Computed values

Crystal, Case, Theory, Remark, Result
the reaction CH3CH* → CH3* + CH* on Al-terminated RuAl(100), -, rev-vdW-DF2, this method missed its lab check, energy barrier for the surface reaction from the adsorbed initial state 1.51 eV
the reaction cyclo[C(CHCH)CCHCHCHCH]* → cyclo[C(CCH)CCHCHCHCH]* + H* on Ru(10-15), -, rev-vdW-DF2, this method missed its lab check, energy barrier for the surface reaction from the adsorbed initial state 0.25 eV
dissociation of adsorbed C2H2 into 2 adsorbed CH on the Ni/Si-terminated NiSi(111) surface, -, r2SCAN+rVV10//rev-vdW-DF2, the same calculation in rev-vdW-DF2 missed its lab check, "energy barrier for the surface reaction from the adsorbed initial state 1.74 eV; transition-state level on the energy profile, with the gas-phase reactant as zero -1.43 eV"
AlH3(N(CH3)3)(ads) → AlH2(N(CH3)3)(ads) + H(ads) on Mo(110), -, rev-vdW-DF2, this method missed its lab check; it probably has a faster way to split, "energy barrier for the surface reaction from the adsorbed initial state 0.08 eV; transition-state level on the energy profile, with the gas-phase reactant as zero -3.46 eV"
the reaction CH3NCH2* → CH3NCH* + H* on Rh(111), -, r2SCAN+rVV10//rev-vdW-DF2, the same calculation in rev-vdW-DF2 missed its lab check; the slab's lower magnetic state isn't used, "energy barrier for the surface reaction from the adsorbed initial state 0.36 eV; transition-state level on the energy profile, with the gas-phase reactant as zero -1.68 eV"
dissociation of adsorbed SiBrI2 into adsorbed SiBrI and I on Si/Ti-terminated C54 TiSi2(131) (a < b < c setting), -, RPBE//rev-vdW-DF2, -, energy barrier for the surface reaction from the adsorbed initial state 0.04 eV
formation of cyclo[CCHCHCHCHCH]* and H* from C6H6* on the (111) surface of Ir, -, r2SCAN+rVV10//rev-vdW-DF2, the same calculation in rev-vdW-DF2 missed its lab check, "energy barrier for the surface reaction from the adsorbed initial state 1.16 eV; transition-state level on the energy profile, with the gas-phase reactant as zero -1.57 eV"
dissociation of SiH2Br2* into SiH2Br* and Br* on Si-terminated hexagonal MoSi2(10-11), -, rev-vdW-DF2, this method missed its lab check; the saddle is mainly another motion than the bond's breaking; further bonds break past the saddle, "energy barrier for the surface reaction from the adsorbed initial state 0.23 eV; transition-state level on the energy profile, with the gas-phase reactant as zero -0.25 eV"
surface reaction Mo(NH2)F5(ads) → Mo(NH2)F4(ads) + F(ads) on the Mo/N-terminated (001) plane of β-Mo2N, -, r2SCAN+rVV10//rev-vdW-DF2, the same calculation in rev-vdW-DF2 missed its lab check; may include the slab's own magnetism, energy barrier for the surface reaction from the adsorbed initial state 0.43 eV
"Al(C2H5)3* → Al(C2H5)2* + C2H5* on C2H5-precovered, Al-terminated θ-CuAl2(001) (4.1 C2H5/nm²)", slab cell with a surface area of 1.46 nm², RPBE//rev-vdW-DF2, "the surface itself rearranges; the layer rearranges into a higher form than its reference, and a lower one may exist; getting through the layer probably has a higher barrier; the reactant is unbound in this method, so this means little", energy barrier for the surface reaction from the adsorbed initial state 1.45 eV
reaction CH3CH(CH3)NC(CH3)(O)NCH(CH3)CH3* → iPr-amd* + O* on Co(0001), "iPr-amd: N,N'-diisopropylacetamidinate", optB88-vdW//rev-vdW-DF2, the same calculation in rev-vdW-DF2 missed its lab check, energy barrier for the surface reaction from the adsorbed initial state 0.13 eV
reaction Ti(NH2)CpCl2* → TiCpCl2* + NH2* on N/Ti-terminated TiN(100), -, RPBE//rev-vdW-DF2, -, energy barrier for the surface reaction from the adsorbed initial state 0.77 eV
reaction Ta(N(CH3)2)* → Ta(CH3NCH2)* + H* on Si-terminated TaSi2(10-12), -, optB88-vdW//rev-vdW-DF2, "the same calculation in rev-vdW-DF2 missed its lab check; the barrier may be too low, as DFT didn't follow the whole path", energy barrier for the surface reaction from the adsorbed initial state 1.10 eV